Calculated properties

With HISS, we obtain for In on Al's site near the interface of Al2O3 on As-terminated In0.5Ga0.5As(001) (0.4 Å into the amorphous Al2O3 from interface 1, the upper As-terminated (001) face of In0.5Ga0.5As against Al2O3, at a site bonded to 4 O) (remark: one site in one model; includes a wider rearrangement of the stack; not converged with the cell's size; the same calculation in HSE06 missed its lab check) a transition level above valence band of In0.5Ga0.5As (0/-2) of 0.62 eV.